Computed values

Q: What does DFT (PBEsol) give for PdPtTe₂ [Pmmm] (+3% axial strain along [001] at fixed cross-section)?
A: The near-Fermi-level density of states (DOS, window half-width ≈ 0.2 eV) is 0.243 states/eV per atom, the Fermi-surface average of v_F is 4.365 10⁵ m/s, the strain energy is 11.75 meV per atom and the uniaxial stress (tension positive) is 4.849 GPa.

Q: What does DFT-LDA give for Sc₆NiTe₂ [P-62m] ([11-20] axis strained uniaxially by -2.4%)?
A: The volume is 20.1 Å^3/atom.

Task: estimate the DFT (PBE) result for CoCu [P4/nmm].
Answer: single-crystal elastic constant C12 78.72 GPa, single-crystal elastic constant C13 138.3 GPa, single-crystal elastic constant C33 202.6 GPa, single-crystal elastic constant C44 102.6 GPa, largest single-site spin moment (m_max) 1.585 Bohr magnetons and Drude plasma energy ħω_p averaged over directions 6.304 eV

Q: What does PET-OMAD-S (machine-learned potential) give for HfZrS4 [P-4m2] (remark: without LO-TO splitting)?
A: The highest Γ-point phonon frequency is 373 cm⁻¹.